DFT results

[hybrid DFT (HSE06)] ordered Cd0.5Zn0.5Se [P3m1], As_Se center (next to 3 Cd and 1 Zn), on 1 of 18 sublattice sites: total spin moment m_s of the cell = 1 Bohr magnetons, largest on-site spin moment = 0.250 Bohr magnetons
[PET-OMat-S (machine-learned potential)] FeCoNi intermetallic [P3m1]: E_f = 0.0 eV/atom
[PBE0] ScSi2NbO8 [I-4m2]: calculated energy gap = 5.4 eV
[hybrid DFT (HSE06)] EuGe2-type SrGe2(11-20) surface, 8.2 Å thick (remark: doubtful: the k-mesh, or the interpolation on it, may be too coarse): work function Φ = 3.4 eV
[PBE0@PBE] Ge2Bi2Se5 [P-3m1], sheet, 1 layer: CBM depth below vacuum = 4.4 eV
[DFT (LDA)] gold tungsten sulfide (Au2WS4) [P-42m]: hole conductivity effective mass (directional harmonic mean) = 0.665 m₀
[RPBE] Li3BN2 [I4_1/amd], C_N center, on 1 of 8 sublattice sites: largest on-site spin moment = 0.186 Bohr magnetons
[rev-vdW-DF2] ordered SnS0.5Se0.5 [Amm2], two-dimensional structure, thickness 1 layer: energy of cleavage = 0.5 J m⁻²